First-principles data

1. monoclinic GeSSe (No. 10), freestanding sheet, 1 layer: PBE+D3(BJ) avg. NN distance rNN 2.469 Å, thickness d from the bottommost to the topmost atom 3.091 Å, lattice constant a 3.508 Å, lattice parameter b 6.055 Å
2. (100) orthorhombic AgInCuSn surface (No. 31), 6.2 Å film: DFT-PBEsol avg. NN distance rNN 2.614 Å, slab thickness between the outermost nuclei 4.675 Å, minimum nearest-neighbour distance 2.541 Å
3. V2SnPtS4Se4, freestanding sheet: DFT-PBE avg. NN distance rNN 2.467 Å, thickness d from the bottommost to the topmost atom 3.121 Å, lattice constant a 6.965 Å, lattice parameter b 12.65 Å, mean Sn–neighbor distance (6 nearest neighbors) 2.655 Å, mean Pt–neighbor distance (6 nearest neighbors) 2.499 Å
4. (0001) D019 Fe3Ga surface, 4.1 Å film: DFT-PBEsol avg. NN distance rNN 2.414 Å, slab thickness between the outermost nuclei 2.645 Å, minimum nearest-neighbour distance 2.359 Å
5. NaCl (table salt), (001) thin film, about 14 Å thick, with Li for the outermost Na: DFT-PBEsol avg. NN distance rNN 2.612 Å, thickness d from the bottommost to the topmost atom 10.96 Å, separation between a replacement atom and the closest atom in the rest of the thin film 2.450 Å
6. MgPb (P4/mmm), (110) surface, 13.1 Å film: DFT-PBE avg. NN distance rNN 3.211 Å, slab thickness between the outermost nuclei 10.41 Å, minimum nearest-neighbour distance 3.185 Å
7. LaPt2Si2 (P4/nmm), (110) surface, 6.4 Å film: DFT-r2SCAN avg. NN distance rNN 2.563 Å, slab thickness between the outermost nuclei 4.395 Å, minimum nearest-neighbour distance 2.376 Å
8. (001) orthorhombic BaSn surface (No. 63), 9.5 Å film: DFT-PBE avg. NN distance rNN 3.305 Å, slab thickness between the outermost nuclei 7.415 Å, minimum nearest-neighbour distance 2.917 Å
9. (10-11) hexagonal LaCu2 surface (No. 191), 13.2 Å film: DFT-PBEsol avg. NN distance rNN 2.628 Å, slab thickness between the outermost nuclei 11.03 Å, minimum nearest-neighbour distance 2.416 Å
10. cubic NiSbS (nickel antimonide sulfide) (No. 198), (001) facet, 8.8 Å film: DFT-r2SCAN avg. NN distance rNN 2.362 Å, slab thickness between the outermost nuclei 7.528 Å, minimum nearest-neighbour distance 2.254 Å
11. NbN (niobium mononitride), (11-20) thin film, about 8 Å thick, with Zr for the outermost Nb: DFT-PBE avg. NN distance rNN 2.136 Å, thickness d from the bottommost to the topmost atom 6.068 Å, separation between a replacement atom and the closest atom in the rest of the thin film 2.067 Å
12. (11-20) trigonal CoNiSbI surface (No. 156), 5.9 Å film: DFT-PBEsol avg. NN distance rNN 2.473 Å, slab thickness between the outermost nuclei 4.317 Å, minimum nearest-neighbour distance 2.415 Å
13. rhombohedral GaS (gallium monosulfide) (No. 160), freestanding sheet, 1 layer: PBE+D3(BJ) avg. NN distance rNN 2.357 Å, thickness d from the bottommost to the topmost atom 4.671 Å, lattice constant a 3.606 Å
14. (001) S-phase MgCuAl2 surface, 3.5 Å film: DFT-PBEsol avg. NN distance rNN 2.515 Å, slab thickness between the outermost nuclei 2.607 Å, minimum nearest-neighbour distance 2.476 Å
15. (11-20) rhombohedral ordered GaP0.2As0.4Sb0.4 surface (No. 160), 6.2 Å film: DFT-PBEsol avg. NN distance rNN 2.458 Å, slab thickness between the outermost nuclei 4.921 Å, minimum nearest-neighbour distance 2.323 Å
16. Fe3PtPd2 (P4/mmm), (110) surface, 7.7 Å film: DFT-PBE avg. NN distance rNN 2.605 Å, slab thickness between the outermost nuclei 5.815 Å, minimum nearest-neighbour distance 2.565 Å